Calculated properties

[GGA-PBEsol] SnZnO2 in P3m1: ΔH_f = -1.2 eV per atom
[PET-OMat-S (machine-learned potential)] B5 In1 N3 P3 in P3m1, No. 156 (remark: doubtful: it includes the strain energy of another functional's geometry): ΔH_f = 0.4 eV per atom
[GGA-PBE] Hf1 O6 Sn1 Sr2 in P4/mmm, No. 123: ΔH_f = -2.8 eV per atom
[GGA-PBEsol] SiVN2F2 in Pm (remark: doubtful): ΔH_f = -1.7 eV per atom
[PET-OMat-S (machine-learned potential)] Cu3 Ir1 in Cmmm, No. 65: ΔH_f = 0.1 eV per atom
[WC] Fe1 Mo4 S8 in F-43m, No. 216 (remark: doubtful: it includes the strain energy of another functional's geometry): ΔH_f = -0.8 eV per atom
[GGA-PBEsol] Ag1 Cu2 Pt1 in R3m, No. 160: ΔH_f = 0.0 eV per atom
[r²SCAN+rVV10] CoPbH3 in Cmcm: ΔH_f = 0.3 eV per atom
[PBE+U] Ag4 Co1 Ni3 O8 in C2/m, No. 12: ΔH_f = -0.7 eV per atom
[GGA-PBEsol] As1 Na1 Se1 Te1 in R3m, No. 160: ΔH_f = -0.4 eV per atom
[GGA-PBE] Cd2 F6 Zn1 in Immm, No. 71 (remark: doubtful: it includes the strain energy of another functional's geometry): ΔH_f = -2.1 eV per atom
[PET-OMAD-S (machine-learned potential)] Pb4 S1 Se1 Te2 in P4/mmm, No. 123: ΔH_f = -0.4 eV per atom
[GGA-PBEsol] S5 Ta2 in Pmm2, No. 25: ΔH_f = -0.7 eV per atom
[optB88-vdW] As1 Mn1 in P6_3/mmc, No. 194, started as P63/mmc: ΔH_f = -0.2 eV per atom [observed: formation enthalpy -56.9 kJ/mol (298.15 K)]
[MACE-MPA-0 (machine-learned potential)] GdGaGe in P-6m2: ΔH_f = -0.6 eV per atom
[GGA-PBE] Ag1 Ga1 O6 Sn2 in R3, No. 146 (remark: doubtful: it includes the strain energy of another functional's geometry): ΔH_f = -1.2 eV per atom
[WC] WO3 in Pm-3m: ΔH_f = -2.2 eV per atom [observed: formation enthalpy -843 kJ/mol (ReO3 type)]
[r²SCAN] Co8 Nb1 Ti1 W2 in R3m, No. 160 (remark: doubtful): ΔH_f = 0.0 eV per atom
[GGA-PBE] Mo6 Pt1 Ti1 in Pm-3, No. 200 (remark: doubtful: it includes the strain energy of another functional's geometry): ΔH_f = -0.1 eV per atom
[GGA-PBE] La1 O6 Sc2 Y1 in P4/mmm, No. 123 (remark: doubtful: it includes the strain energy of another functional's geometry): ΔH_f = -3.2 eV per atom
[GGA-PBEsol] Hg4 S1 Se3 in Cm, No. 8: ΔH_f = -0.2 eV per atom
[PET-MAD-S 1.6 (machine-learned potential)] Al1 B2 Ti3 in P6_3/mmc, No. 194: ΔH_f = -0.4 eV per atom
[RPBE] Li1 Lu2 Na1 O4 in I-4m2, No. 119 (remark: doubtful: it includes the strain energy of another functional's geometry): ΔH_f = -2.6 eV per atom
[GGA-PBE] Li2GaAlO4 in C2221: ΔH_f = -2.4 eV per atom